Computed values

Lu₂Sc₄WN₈ (space group C2/m)
functional: DFT (LDA)
bulk modulus K: 196 GPa